{"formula": "reaction Ir(acac)(CO)2(g) + 4 Al(CH3)3(g) → IrAl3(s) + AlH2(acac)(g) + 4 C2H2(g) + 2 CO(g) + 5 H2(g) + 4 CH4(g)", "case": "acac: acetylacetonate", "xc": "ωB97M(2) with measured sublimation enthalpies and rev-vdW-DF2's formation energy of the solid", "remark": "the same calculation in ωB97M-V missed its lab check", "reaction enthalpy at 298 K [eV]": 6.72}
{"formula": "NH2NH on acac-precovered Ir(111) (1.9 acac/nm²)", "case": "1.61 nm² cell, acac: acetylacetonate", "xc": "RPBE//rev-vdW-DF2", "remark": "the same calculation in rev-vdW-DF2 missed its lab check on clean surfaces", "formation energy ΔEf with respect to gaseous NH3 and H2 [eV]": 1.87}
{"formula": "carbon (100)", "sg": "Fd-3m, #227", "case": "19.6 Å slab model terminated at a 0.89 Å interplanar gap, reconstruction in a 2.52 Å by 5.03 Å lateral cell, C lying 1.74 Å inward of the highest surface atom", "xc": "r²SCAN", "Bader charge [e]": 0.03, "d_min(C-C) [Å]": 1.511}
{"formula": "niobium monoarsenide", "sg": "I41md, #109", "case": "slip on (001) with slip vector [1-10], glide plane in the 1.97 Å interlayer gap", "xc": "PBEsol on r²SCAN geometries", "remark": "not checked against measurements", "unstable stacking fault energy γ_usf with relaxation only normal to the slip plane [mJ/m²]": 1574}
{"formula": "In-doped antipolar orthorhombic Pbca HfO2 with 6.25% In on the cation sites and 1.56% charge-compensating O vacancies on the O sites", "case": "zero external stress, random alloy modelled by one Hf30In2O63 SQS", "xc": "r²SCAN+rVV10", "average Bader charge of In [e]": 2.02, "average Bader charge of Hf [e]": 2.73, "average Bader charge of O [e]": -1.36}
{"formula": "4H-carborundum", "sg": "P63mc, #186", "case": "F_i-O_C pair, most stable geometry for each charge state", "xc": "HSE", "remark": "not checked against measurements", "minimum eigenvalue of the elastic dipole tensor P(q = +1), electron chemical potential at the VBM (positive for a defect that expands the host) [eV]": 6.5, "P2 (principal elastic dipole components ordered P1 ≤ P2 ≤ P3, positive = expansive), q = +1, EF = E_VBM [eV]": 10.0, "largest eigenvalue of the defect force-dipole tensor at charge +1, with the Fermi level at the valence band edge (positive when the defect expands the lattice) [eV]": 25.0}
{"formula": "F out-diffusion at the Mo(110) surface", "case": "the most weakly bound atom of an adsorbed layer of 5.3 F atoms/nm² (3 per cell), with the others left on the surface, from its most stable site 2.15 to 4.3 Å deep to that on the surface", "xc": "r²SCAN+rVV10 + harmonic transition-state theory on rescaled rev-vdW-DF2 geometries and vibrations", "remark": "not checked against measurements; the saddle leads to a state with another adatom moved", "log₁₀ k (T = 200 °C, k in s⁻¹)": 4.8, "log₁₀ k (T = 300 °C, k in s⁻¹)": 6.3, "log₁₀ k (T = 400 °C, k in s⁻¹)": 7.3}
{"formula": "L10 PdCd", "case": "(101) single crystal, transport along [010], fully diffuse surface scattering (p = 0)", "xc": "r²SCAN + a Boltzmann size-effect model", "remark": "not checked against measurements; its bulk resistivity comes from a calculation that missed its lab check", "ρ_film (5 nm, 295 K) [μΩ cm]": 15.2, "ρ_film (10 nm, 295 K) [μΩ cm]": 10.7, "ρ_film (20 nm, 295 K) [μΩ cm]": 7.97}
{"formula": "zero-bias (short-circuit) wurtzite AlN(0001) capacitor with two SrO-terminated SrNbO3(001) contacts", "case": "8 cation planes thick, cubic perovskite SrNbO3 strained to fit the film, abrupt single-domain model, at the interface that the polarization points away from", "xc": "r²SCAN+rVV10", "remark": "not checked against measurements; the electrode is strained by up to 5.7%; an electrode reconstructed", "vertical distance between the outermost film cations and the electrode's surface plane [Å]": 3.07, "corrugation of the electrode plane nearest the film [Å]": 1.05, "areal Bader charge density of the nearer half of the electrode [e/nm²]": 4.75, "mean N Bader charge (outermost N sites of the film) [e]": -2.31, "largest outward offset of the film's N from its terminal cation layer [Å]": 0.65}
{"formula": "elementary step CH3NCH2* → CH3NCH* + H* on the Si-terminated (011) surface of MnP-type RhSi (axes b < a < c)", "xc": "RPBE//rev-vdW-DF2", "activation energy from the adsorbed reactant [eV]": 0.75, "apparent activation energy relative to the gas-phase reactant [eV]": -0.01}
{"formula": "Si(001) substrate with a SiO2 interfacial layer (IL) under Al2O3", "case": "interface 4, the lower (001) face of Si against SiO2", "xc": "HSE", "remark": "one small model of the interface; this method missed its lab check", "valence band offset, E_VBM(Si) − E_VBM(a-SiO2) [eV]": 3.66, "conduction band offset, EC(a-SiO2) − EC(Si) [eV]": 2.69}
{"formula": "gas-phase dissociation InMe3(thf) → InMe3 + THF", "case": "thf: tetrahydrofuran", "xc": "PBE0-D3(BJ)//ωB97X-D3(BJ)", "remark": "not checked against measurements", "bond strength (BDE, 0 K) [eV]": 0.53}
{"formula": "gallium monophosphide", "sg": "F-43m, #216", "case": "interstitial sodium at an intrinsic stacking fault on the (111) plane, defect charge of +1", "xc": "r²SCAN (VASP)", "remark": "not checked against measurements; uncertain by about 0.005 eV from the potential step across the fault", "minimum segregation energy over sites in the planar fault, for the side of the polar fault on which the defect has the lower energy, negative if bound to the fault [eV]": -0.548}
{"formula": "layered hexagonal (held flat) Al0.67Sc0.33N with Y on 8.33% of the cation sites", "case": "clamped to the wurtzite phase's (0001) plane at +2% biaxial strain, one quasi-random Al28Sc16Y4N48 cell", "xc": "r²SCAN+rVV10", "average Bader charge of Al [e]": 2.51, "average Bader charge of Sc [e]": 1.86, "average Bader charge of Y [e]": 1.93, "average Bader charge of N [e]": -2.24}
{"formula": "gaseous CoH2F", "case": "name: fluorodihydridocobalt", "xc": "ωB97M-V//ωB97X-D3(BJ)", "remark": "a ground state's spin is unsure; a species has a lower, rearranged form; spin-contaminated", "Co 3d character of the orbital vacated on vertical ionization [%]": 92, "F 2p character of the orbital vacated on vertical ionization [%]": 7, "root-mean-square orbital radius r_rms of the electron removed by vertical ionization [Å]": 0.8}
{"formula": "amorphous SiO2 with 4.1 OH per 100 Å² of surface", "case": "reaction O-[C3H9Si]* + MoO2Cl2 → O-MoOCl2(O[C3H9Si])* at a full inhibitor layer of (dimethylamino)trimethylsilane (bound by SiMe3(NMe2) + H* → SiC3H9* + C2H7N; 2.8 per nm²), 10 Pa gas pressure, 1.45 nm² cell", "xc": "transition-state theory on rev-vdW-DF2//r²SCAN+rVV10", "remark": "not checked against measurements; an unconfirmed saddle; one patch of a glass that a learned potential made; the product can fall back, so it assumes a further step that takes 1 s; the slab has a lower form; with estimated vibrations", "log10 of the net rate per site in s⁻¹ at 250 °C, for this reaction in the absence of competing ones": -13.1, "log10 of the net rate per site in s⁻¹ at 400 °C, for this reaction in the absence of competing ones": -13.2, "log10 of the net rate per site in s⁻¹ at 550 °C, for this reaction in the absence of competing ones": -13.3}
{"formula": "pristine Rh(111)", "case": "surface Rh atom (bonded to 9 Rh, and to Cl of the adsorbate; level with the adsorbate-free surface's top heavy atom; one of 4 alike) beside reacted SiMe2Cl2 (split into C2H6ClSi (on Rh) and Cl (on Rh)), surface concentration Γ = 1.01 nm⁻²", "xc": "PBEsol ΔSCF on r²SCAN+rVV10 geometries", "remark": "its lab check passed, but had no case like this; other products may be lower", "EB(Rh 3d5/2) (EF = 0, calibrated to one experimental line) [eV]": 306.89, "binding energy offset of the rhodium 3d5/2 photoemission peak from the substrate's own peak [eV]": -0.32}
{"formula": "wolfram", "case": "He_i migration, path: the lowest for long-range travel", "xc": "GGA-PBEsol", "E_mig [eV]": 0.08}
{"formula": "aluminium nitride", "case": "Ir_Al, defect charge of +2", "xc": "HSE06 (partly with r²SCAN force constants) + T-matrix", "remark": "not checked against measurements; the defect's scattering is probably a little low; a weak resonance can come from the cell's size; from a small supercell, whose images affect the defect strongly", "ν_res for phonon scattering [THz]": 2.2}
{"formula": "Ni5Al3 intermetallic", "sg": "Cmmm, #65", "case": "Al_i, in the setting with a < b", "xc": "r²SCAN", "remark": "not checked against measurements; its lowest form is Al on Ni's site plus Ni interstitial; a lower path may exist", "migration volume along b [Å³]": 1.7, "Vineyard prefactor for migration along b [THz]": 100, "unstable-mode frequency (magnitude) at the saddle point for diffusion along the b axis [THz]": 1.3}
{"formula": "interstitial H near the a-HfO2/a-In3GaZn2O8 interface", "case": "z = 3.0 Å into a-In3GaZn2O8 (z = 0 at interface 1), nearest bonded atoms 1 O at q = +1, 1 Hf and 1 Zn at q = -1, εF = ε_VBM of a-In3GaZn2O8, μ set by molecular H2", "xc": "r²SCAN", "remark": "one site in one model; its depth differs with its charge; not checked against measurements", "E_form(q = -1) [eV]": 2.53}
{"formula": "β-ZrF4(100) slab", "case": "reaction ZrI4* → Zr vacancy + ZrI4(g) at a top Zr atom (originally bonded to 6 F), in-plane supercell area: 1.54 nm2", "xc": "rev-vdW-DF2//r²SCAN+rVV10", "remark": "not checked against measurements", "E_des of the etch product [eV]": 0.84}
{"formula": "the gas-phase dissociative ionization e⁻ + BCl2(OMe) → BCl(OMe)⁺ + Cl + 2 e⁻", "xc": "PBE0-D3(BJ)//ωB97X-D3(BJ)", "remark": "not checked against measurements", "thermochemical threshold at 0 K [eV]": 11.75}
{"formula": "PdAl2 intermetallic", "sg": "Fm-3m, #225", "xc": "RPBE", "remark": "not checked against measurements", "areal ballistic conductance for transport normal to the (001) plane [×10¹⁵ S/m²]": 0.943, "areal ballistic conductance for transport normal to the (110) plane [×10¹⁵ S/m²]": 0.901, "areal ballistic conductance for transport normal to the (111) plane [×10¹⁵ S/m²]": 0.953, "ballistic conductance per area, mean over all planes [×10¹⁵ S/m²]": 0.932}